{"formula": "AlN", "case": "defect pair of B on the Al site and Li on the Al site (B_Al–Li_Al), charge -1, C1 symmetry, local vibrational mode: the only one found about its light atoms, mostly of atoms other than the defect's B and Li, in a phonon gap", "xc": "r²SCAN", "remark": "its lab check passed, but had no case like this; further local modes may be missing", "harmonic wavenumber [cm-1]": 599}
{"formula": "atomic O adsorbed on Ir(211) precovered with 1.6 hfac per nm²", "case": "1.82 nm² cell, hfac: hexafluoroacetylacetonate", "xc": "optB88-vdW//rev-vdW-DF2", "remark": "the same calculation in rev-vdW-DF2 missed its lab check on clean surfaces; the clean surface's cell may differ in width", "change in adsorption energy from the clean surface (positive if weaker) [eV]": 0.28}
{"formula": "Al(CH3)Cp adsorbed on Al/Cu-terminated θ-CuAl2(101)", "xc": "optB88-vdW//rev-vdW-DF2", "remark": "the same calculation in rev-vdW-DF2 missed its lab check", "formation energy (against Al(s), CH4(g) and H2(g)) [eV]": 5.30}
{"formula": "Au", "sg": "Fm-3m", "case": "free-standing 2.3 nm diameter [110] nanowire, 69 atoms per repeat, 300 K, current along the wire", "xc": "r²SCAN", "remark": "not checked against measurements", "ballistic conductance (Fermi level shifted by -0.2 eV) [G₀]": 44.2, "ballistic conductance (Fermi level shifted by -0.1 eV) [G₀]": 46.6, "ballistic conductance (Fermi level shifted by +0.1 eV) [G₀]": 48.7, "ballistic conductance (Fermi level shifted by +0.2 eV) [G₀]": 47.7}
{"formula": "wurtzite BeO", "case": "Ru_i migration, path: the lowest for long-range travel within one plane, charge +1", "xc": "GGA-PBEsol", "remark": "a rival form or path lies close; the supercell may bias an open shell's anisotropy; not checked against measurements", "lowest principal value of the saddle's elastic dipole less the ground state's orientation average (positive if it expands the crystal) [eV]": -12.5, "middle principal value of the saddle's elastic dipole less the ground state's orientation average (positive if it expands the crystal) [eV]": 0.1, "highest principal value of the saddle's elastic dipole less the ground state's orientation average (positive if it expands the crystal) [eV]": 8.4}
{"formula": "hydroxylated monoclinic HfO2(-111), with 2.3 terminal OH, 2.3 bridging OH and 2.3 H2O per nm²", "case": "recoil ejection of Hf from the surface, 1.31 nm² slab at 0 K, Hf launched along the outward normal from 2.31 Å below the top atom, 6 bonds to substrate O", "xc": "r2SCAN molecular dynamics", "remark": "not checked against measurements; may be off, as the trajectory didn't conserve energy well; it passes close to another atom; a weaker kick sends it skimming sideways, and might free it in the end; from the kinematics of one elastic head-on hit from behind, so not a sputtering threshold", "minimum He ion energy to give the threshold recoil [eV]": 237, "minimum Ne ion energy to give the threshold recoil [eV]": 55.6, "minimum Ar ion energy to give the threshold recoil [eV]": 34.0, "minimum Kr ion energy to give the threshold recoil [eV]": 23.3, "minimum Xe ion energy to give the threshold recoil [eV]": 20.8, "minimum electron energy to give the threshold recoil [keV]": 885}
{"formula": "amorphous Ta2O5", "case": "one triplet O2 molecule, at one cell's bottleneck, in a ring of 6 Ta and 6 O atoms, centred 1.72 Å from the nearest atom of the undisturbed glass, closest contact O to O 2.51 Å", "xc": "transition-state theory on r2SCAN+rVV10", "remark": "not checked against measurements; a learned potential made the glass; the search can miss sites where the gas takes an electron or reacts; uncertain by an order of magnitude or more; a real film may be far more permeable", "log10 of the permeability in mol/(m s Pa) (that cell's, dilute gas, 25 °C)": -29.0, "log10 of the permeability in mol/(m s Pa) (that cell's, dilute gas, 200 °C)": -24.0, "log10 of the permeability in mol/(m s Pa) (that cell's, dilute gas, 400 °C)": -21.4}
{"formula": "La2Si2O7 in the amorphous state", "case": "reaction Si-O + CH3OH → Si-OCH3 + H-O of one molecule with one Si-O bond, at one 1.63 Å bond picked for a low transition state and for a low product, with the attacked Si bonded to 4 O, and the leaving O to 1 Si and 2 La at angles of 100° and 130° to the bond", "xc": "transition-state theory on r2SCAN+rVV10", "remark": "not checked against measurements; a learned potential made the glass; other bonds change too; may be several orders of magnitude too high; the search is unsure in glasses with a metal; the highest of 2 saddles; includes the molecule's move from another atom, where it may react more easily; no tunnelling or back reaction", "log10 of the rate constant in s⁻¹ (once the molecule is beside the bond, 25 °C)": 10.4}
{"formula": "zinc-blende GaAs", "sg": "F-43m", "case": "N on As's site next to a vacancy of As, charge +1, C1 symmetry, local vibrational mode: the highest of 3, mainly a stretch of Ga-N", "xc": "RPBE at r2SCAN's lattice", "remark": "the cell may be too small", "harmonic wavenumber (64-site cell, one k-point) [cm-1]": 514}
{"formula": "gaseous RhClBr", "case": "name: bromochlororhodium", "xc": "binary-encounter-Bethe (BEB) theory on G0W0 levels//ωB97X-D3(BJ)", "remark": "not checked against measurements", "total electron-impact ionization cross section at 100 eV [Å²]": 12.8, "total electron-impact ionization cross section at 200 eV [Å²]": 10.1, "total electron-impact ionization cross section at 500 eV [Å²]": 5.90, "total electron-impact ionization cross section at 1000 eV [Å²]": 3.57}
{"formula": "(111) face of bare nickel", "case": "ordered monolayer of the phosphonic acid C12H27O3P (R-PO(OH)2 → RPO3* + H2, R = dodecyl), molecular coverage 3.85 nm⁻², 1 per periodic cell", "xc": "rev-vdW-DF2", "remark": "not checked against measurements", "reaction energy per molecule (from the uncoated surface and the gas, negative if favourable) [eV]": -1.30, "reaction energy per area (from the uncoated surface and the gas, negative if favourable) [eV/nm²]": -5.0, "work function of the uncoated surface [eV]": 5.37}
{"formula": "Ge(100)-(2×1) with one OH and one H per dimer, all OH on the same side of the dimer row", "case": "reaction O-H* + MgCp2 → O-Mg(C5H5)* + CpH (first ligand exchange), 1.28 nm² supercell", "xc": "HSE06-D3(BJ)//r2SCAN+rVV10", "remark": "not checked against measurements", "adsorption energy before reaction (negative if bound) [eV]": -1.15, "reaction energy (from the separated reactants to the separated products) [eV]": -0.64, "reaction energy (from the separated reactants to the separated products, at the best site found) [eV]": -0.77, "reaction energy (from the separated reactants to the adsorbed products, before desorption) [eV]": -0.98, "desorption energy of the gaseous product [eV]": 0.34}
{"formula": "free-standing Hf0.5Zr0.5O2 slab (parent phase: polar orthorhombic Pca21, orientation: (011), cation layers: 8)", "case": "c as the polar axis, Hf and Zr alternating plane by plane, each face of the 37 Å² slab cell carrying 1 × (NH instead of O)", "xc": "r2SCAN+rVV10", "remark": "not checked against measurements; it may have no barrier to the lower form; only metastable", "spacing between cation layers 7 and 8 (counted from the polarization's positive face) [Å]": 1.540}
{"formula": "monoclinic ZrO2", "sg": "P21/c", "case": "Ta on Zr's site next to a vacancy of O, charge 0, spin 1/2, on the O site with 4 Zr at a mean 2.21 Å, about C1 symmetry, nucleus: Zr with 6 O at 2.04 to 2.31 Å, 3.32 Å from the atom with the most spin", "xc": "DD-PBE0 on HSE06 geometries", "remark": "hardly checked against measurements for such a metal; the isotropic part is numerically unsure by about 3 MHz; the isotropic part lacks core polarization", "isotropic ⁹¹Zr hyperfine coupling a [MHz]": 8.03}
{"formula": "Rh(acac)(cod) adsorbed on Rh(211) precovered with 7.9 O per nm²", "case": "1.78 nm² cell, acac: acetylacetonate, cod: 1,5-cyclooctadiene", "xc": "RPBE//rev-vdW-DF2", "remark": "the same calculation in rev-vdW-DF2 missed its lab check on clean surfaces; the surface itself rearranges; the clean surface was searched harder than the layer; it binds differently on the clean surface", "change in adsorption energy from the clean surface (positive if weaker) [eV]": 0.59}
{"formula": "hexagonal TaN", "sg": "P-62m, no. 189", "case": "V_Ta–B complex, most stable of the nonequivalent Ta vacancy sites", "xc": "r²SCAN", "remark": "not checked against measurements; includes the vacancy's move to another kind of site", "log10 of the vacancies per host atom needed to trap half of the B (100 °C)": -31.8, "log10 of the vacancies per host atom needed to trap half of the B (400 °C)": -17.7, "log10 of the vacancies per host atom needed to trap half of the B (800 °C)": -11.1}
{"formula": "zircon (ZrSiO4)", "case": "Sr on the Si site (Sr_Si), atoms exchanged with reservoirs of the pure elements", "xc": "r2SCAN with HSE06 band edges", "remark": "not converged with the cell's size; not checked against measurements", "formation energy with Fermi level in mid gap [eV]": 6.91, "most stable charge with Fermi level in mid gap [e]": -2}
{"formula": "H/Si(110) (initially one H atop each surface Si) with 1.6 × 10¹⁴ cm⁻² of added HCl", "case": "recoil ejection of Cl from the surface, Cl recoil perpendicular to and away from the surface, outermost site, 1 Cl–Si surface bond, cell area 1.25 nm², 0 K", "xc": "r²SCAN", "remark": "Bader's method divides the host's own bonds unreliably", "mean Bader charge of the Si bonded to it (before the kick) [e]": 1.86}
{"formula": "bare Ru(0001)", "case": "band of the symmetric Ru-N stretch of N bonded to two C and two Ru (mixed with the motion of the slab's own bonds; one mode per cell) at the reacting site after the step SiMe3* → SiMe2* + Me* (earlier: SiMe3(NMe2) dissociates at its bond to NMe2), 1.0 nm² cell", "xc": "r2SCAN+rVV10", "remark": "such values missed their lab check in r2SCAN+rVV10; the product may have lower forms", "harmonic wavenumber [cm-1]": 310, "harmonic wavenumber with D in place of H [cm-1]": 287}
{"formula": "3C-SiC", "sg": "F-43m", "case": "Co on C's site, charge +2, 1 unpaired electron, Co relaxed off the site, like an interstitial beside a vacancy, no free-carrier scattering, 1e20 defects/cm³", "xc": "r2SCAN + T-matrix and Boltzmann transport", "remark": "this method missed its lab check on dopants that give free carriers; the defect's scattering is probably a little low; leaves out scattering by the defect's spin or reorientation; rough, as a distortion around the defect is nearly unstable", "mean phonon-defect scattering rate (2 THz) [ns⁻¹]": 9.9, "mean phonon-defect scattering rate (3 THz) [ns⁻¹]": 33, "mean phonon-defect scattering rate (4 THz) [ns⁻¹]": 230, "mean phonon-defect scattering rate (6 THz) [ns⁻¹]": 180, "mean phonon-defect scattering rate (8 THz) [ns⁻¹]": 180, "mean phonon-defect scattering rate (12 THz) [ns⁻¹]": 150}
{"formula": "amorphous In-Ga oxide (In:Ga = 1:1)", "case": "O atom (bonded to 2 In and 1 Ga; to 3 In and 1 Ga without the defect; 3.69 Å from the defect) at interstitial H (charge -1; as a hydroxyl; nearest metals Ga at 2.4 Å, Ga at 2.6 Å, Ga at 2.6 Å, In at 2.7 Å and In at 3.4 Å)", "xc": "HSE06 on r2SCAN geometries", "remark": "such values missed their lab check; a learned potential made the glass; metals trap two of the electrons, and in HSE06 such forms are almost never as stable as charge +1", "quadrupole coupling C_Q of ¹⁷O [MHz]": 5.80}
{"formula": "interstitial H in amorphous In-Ga-Mg oxide (In:Ga:Mg = 1:1:1)", "case": "154-atom sample no. 1", "xc": "HSE06 + transition-state theory with r2SCAN prefactors", "remark": "a learned potential made the glass; the activation energy is too high, to judge by measurements on In-Ga-Zn oxides; corrected for the glass's own relaxation", "log10 of the defect's diffusivity in cm²/s (charge +1, at 100 °C)": -18.8, "log10 of the defect's diffusivity in cm²/s (charge +1, at 200 °C)": -14.9, "log10 of the defect's diffusivity in cm²/s (charge +1, at 300 °C)": -12.5, "log10 of the defect's diffusivity in cm²/s (charge +1, at 400 °C)": -10.8}
{"formula": "RuH2(PF3)2/RuAl(110) with mixed Al/Ru termination", "xc": "rev-vdW-DF2", "remark": "this method missed its lab check; a bond is so stretched that an adsorbate may be little more than its pieces; a ligand is bound by another atom than usual", "formation energy (against Ru(s), HF(g), PH3(g) and H2(g)) [eV]": -5.54}
{"formula": "cubic Mo", "sg": "Im-3m, no. 229", "case": "interstitial N paired with F sitting off-centre in the Mo vacancy, 108-site cell, pair separation 2.30 Å, no common host neighbours, F with 3 and N with 5 Mo neighbours", "xc": "PBEsol on rescaled r2SCAN geometries", "remark": "not checked against measurements; may include binding to the vacancy beside F; the interaction reaches far, so further shells and periodic images may matter", "binding energy (positive if they attract) [eV]": 1.250}